{"formula": "tetragonal P42/nmc HfO2", "case": "clamped to the polar phase's (001) plane at -1% biaxial strain, in its own lowest orientation", "xc": "r2SCAN meta-GGA", "remark": "the same calculation in r2SCAN+rVV10 missed its lab check", "energy relative to the polar orthorhombic Pca2_1 film [meV per formula unit]": 84.7}
{"formula": "Gd-doped polar orthorhombic ZrO2 (Pca2₁) with Gd on 6.25% of cation sites and charge-compensating vacancies on 1.56% of O sites", "case": "clamped to the polar phase's (111) plane at -2% biaxial strain, in its own lowest orientation, one quasi-random Zr30Gd2O63 cell", "xc": "HSE06 on r2SCAN+rVV10 geometries", "remark": "not checked against measurements; the polar phase is strongly distorted; the best-oriented polar phase is strongly distorted", "energy relative to the polar orthorhombic Pca2_1 film [meV per formula unit]": 0.0}